Task: estimate the r2SCAN meta-GGA result for Ti3N2S (space group P63/mmc).
Answer: computed electronic band gap 0.00 eV

Task: estimate the HSE06 hybrid DFT result for tetragonal KY(C₂O₄)₂·4H₂O (space group I4₁/a).
Answer: computed Eg^dir 5.29 eV and computed band gap with SOC 5.27 eV